First-principles data

OsSi [Pm-3m], Os-Si divacancy / RPBE + transition-state theory with r²SCAN vibrations (remark: the same calculation in r2SCAN missed its lab check on diffusion in compounds; a lower path may exist) / log10 of the defect's own diffusion coefficient in cm²/s at 300 °C -24.0
w-MgTe with a 180° domain wall on (10-10), zigzag inversion domain boundary IDB* / r²SCAN+rVV10 (remark: not checked against measurements) / wall energy 72.4 mJ/m² / barrier for the whole wall to move one step 162.7 mJ/m² / change in polarization across the wall 87.7 μC/cm²
gas-phase dissociative ionization e⁻ + Zr(CF3)(OMe)3 → Zr(CF3)(OMe)2⁺ (rearranged) + OCH3 + 2 e⁻ / B2GP-PLYP-D3(BJ)//ωB97X-D3(BJ) (remark: not checked against measurements) / thermochemical threshold energy at 0 K 10.05 eV
InGaZnO4 [P2/m], Ga on Zn's site next to interstitial O, Ga and Zn ordered in rows, charge 0, spin 1/2, about C1 symmetry, nucleus: O with 2 Ga at 1.81 to 1.88 Å, part of the defect and with the most spin / r²SCAN on HSE06 geometries (remark: this charge is never the stable one; in a test radical the isotropic part was over 25% off the all-electron value) / isotropic ¹⁷O hyperfine coupling a -86.6 MHz / axial ¹⁷O hyperfine coupling b (A∥ = a + 2b) -87.3 MHz